compound  space group  system  method  remark  result
CNZr4  F222, no. 22  -  OFR2  -  density of states within about 0.4 eV of the Fermi level 0.566 states/eV per atom
HfTi2N3  P4/nmm  -  HSE12  -  density of states within about 0.4 eV of the Fermi level 0.287 states/eV per atom
beta-tungsten monoboride  Cmcm, no. 63  vanadium-on-W substitution, 1 of 14 replaced  r2SCAN+SOC  -  density of states within about 0.4 eV of the Fermi level 0.365 states/eV per atom
PtSSe  R-3m  I substituting for Se, 1 in 8  rVV10  -  density of states within about 0.4 eV of the Fermi level 0.287 states/eV per atom
Ti5Te4  I4/m  Pt substituting for Ti (12-fold site), 1 in 15  DFT-PBEsol  -  density of states within about 0.4 eV of the Fermi level 0.810 states/eV per atom
Ra-Mn-Bi compound RaMn2Bi2  I4/mmm, no. 139  neutral Bi-site vacancy, simulation box of 25 atoms  DFT-PBEsol  -  density of states within about 0.4 eV of the Fermi level 0.404 states/eV per atom; largest spin moment on one atom 3.886 μB
TaNbRu6  I4/mmm  neutral Ta vacancy, 32-atom cell  MS0  -  density of states within about 0.4 eV of the Fermi level 1.110 states/eV per atom
Ge3Si3Ta2W  C2, no. 5  neutral antisite Si on the Ge sublattice (14-fold site), simulation box of 27 atoms  BEEF-vdW  -  density of states within about 0.4 eV of the Fermi level 0.299 states/eV per atom
TiCu2Ge (titanium copper germanide)  P4/mmm, no. 123  -  r2SCAN+D3(BJ)-ATM  -  density of states within about 0.4 eV of the Fermi level 0.540 states/eV per atom
Sr8AuN4 (strontium gold nitride)  R-3m, no. 166  La-on-Sr substitution (site 1 of 2), 1 of 16 replaced  DFT-PBEsol  -  density of states within about 0.4 eV of the Fermi level 0.310 states/eV per atom
Sc-Zr-Sn compound Sc3ZrSn2  P-4m2, no. 115  -  r2SCAN+SOC  doubtful: the average over energy may be far from the value at the Fermi level itself, and can even change the other way  density of states within about 0.4 eV of the Fermi level 0.737 states/eV per atom
Pt-Sn compound Pt2Sn3  P6_3/mmc, no. 194  -  DFT (LDA)  -  density of states within about 0.4 eV of the Fermi level 0.343 states/eV per atom
Co-Ni-Cu compound Co2Ni2Cu3  R-3m, no. 166  Pt-on-Ni substitution, 25% Pt-doped  DFT-r2SCAN  -  density of states within about 0.4 eV of the Fermi level 0.723 states/eV per atom; spin polarisation near the Fermi level -61.53 %; net spin moment of the cell 9.633 μB; largest spin moment on one atom 1.966 μB
S9SeTa2W3  R3m, no. 160  neutral W-site vacancy (site 3 of 3), simulation box of 45 atoms  r2SCAN+rVV10  -  density of states within about 0.4 eV of the Fermi level 0.320 states/eV per atom
Ba4GeP  P4/mmm, no. 123  -  WC  doubtful: the average over energy may be far from the value at the Fermi level itself, and can even change the other way  density of states within about 0.4 eV of the Fermi level 0.986 states/eV per atom
ordered CaHf0.5Zr0.5Sb2  P2/m, no. 10  Bi-on-Sb substitution (next to 3 Ca, 1 Hf and 2 Zr), 1 of 16 replaced  v2-sregTM  -  density of states within about 0.4 eV of the Fermi level 0.254 states/eV per atom
TiCu2Al  Fm-3m  Nb substituting for Ti, 1 in 8  WC  -  density of states within about 0.4 eV of the Fermi level 0.493 states/eV per atom
Hf3S (hafnium sulfide)  I-4, no. 82  -  DFT-HSE06  -  density of states within about 0.4 eV of the Fermi level 0.473 states/eV per atom
Ba2Bi3Pd4Sb  C222, no. 21  -  MS-B86bl  -  density of states within about 0.4 eV of the Fermi level 0.505 states/eV per atom
Sr2Cu3Ga4Ge  P-4m2  Al substituting for Ge, 1 in 4  DFT-PBEsol  -  density of states within about 0.4 eV of the Fermi level 0.398 states/eV per atom
PdNb2S2Se4  C2/m  -  TM  -  density of states within about 0.4 eV of the Fermi level 0.199 states/eV per atom
TaO2 (tantalum dioxide)  I4_1/a, no. 88  Nb-on-Ta substitution, 1 of 8 replaced  DFT-PBEsol  -  density of states within about 0.4 eV of the Fermi level 0.165 states/eV per atom
NaIrPb2O6 (sodium iridium lead oxide)  R3, no. 146  neutral H at an interstitial site, simulation box of 40 atoms  rMS-RPBEl  -  density of states within about 0.4 eV of the Fermi level 0.368 states/eV per atom
Co5NiAg2  Cm  Au substituting for Ag (next to 2 Ag and 11 Co), 1 in 6  AM05  -  density of states within about 0.4 eV of the Fermi level 1.076 states/eV per atom; spin polarisation near the Fermi level -66.20 %; net spin moment of the cell 26.39 μB; largest spin moment on one atom 1.634 μB